Compound; Symmetry; Case; Functional; Result
PtRhCu2; Cmmm; in the unit cell of PtAgCu2; PBEsol; "average DOS within approximately ±0.2 eV of the Fermi level 1.556 states/eV per atom; Fermi velocity averaged over the Fermi surface 2.538 10⁵ m/s; largest local spin magnetic moment μ_spin 0.000 μB; Drude ħω_p (rms average over x, y and z) 5.758 eV; direction-averaged ρλ 5.756 10⁻¹⁶ Ω m²"
ScInBiO2; I4mm; -1.2% biaxial strain in the (001) plane; r2SCAN; "average DOS within approximately ±0.2 eV of the Fermi level 0.184 states/eV per atom; energy difference ΔE with respect to the unstrained lattice 3.307 meV per atom; average in-plane stress (σ_xx + σ_yy)/2 (tensile > 0) -2.519 GPa"
AuIn2; Fm-3m; +1.5% uniaxial strain along [110]; SOGGA11; "average DOS within approximately ±0.2 eV of the Fermi level 0.334 states/eV per atom; Fermi velocity averaged over the Fermi surface 11.93 10⁵ m/s; energy difference ΔE with respect to the unstrained lattice 0.653 meV per atom; uniaxial stress (+ tensile, − compressive) 0.822 GPa"
Cu3Al5; Amm2; -; AM05; average DOS within approximately ±0.2 eV of the Fermi level 0.334 states/eV per atom
BaIr2Ru; R3m; in the unit cell of BaIr2Ni; vdW-DF-C09; "average DOS within approximately ±0.2 eV of the Fermi level 1.214 states/eV per atom; Fermi velocity averaged over the Fermi surface 2.511 10⁵ m/s"
PdAg2; P-3m1; -; HSE06; average DOS within approximately ±0.2 eV of the Fermi level 0.265 states/eV per atom
HfLiZn; P-6m2; in the unit cell of HfCuZn; r2SCAN; "average DOS within approximately ±0.2 eV of the Fermi level 0.886 states/eV per atom; Fermi velocity averaged over the Fermi surface 2.988 10⁵ m/s; Drude ħω_p (rms average over x, y and z) 4.347 eV; bare in-plane plasma frequency ω_p,ab 3.704 eV; bare c-axis plasma frequency ω_p,c 5.408 eV; direction-averaged ρλ 9.784 10⁻¹⁶ Ω m²"
Hf3Sc2Zn; P4/mmm; -; HSE06; "average DOS within approximately ±0.2 eV of the Fermi level 0.870 states/eV per atom; polycrystalline shear modulus in the Voigt-Reuss-Hill approximation 41.37 GPa; isotropic Young's modulus in the Voigt–Reuss–Hill (VRH) scheme 107.0 GPa; single-crystal elastic constant C11 141.5 GPa; single-crystal elastic constant C12 49.02 GPa; single-crystal elastic constant C13 69.57 GPa"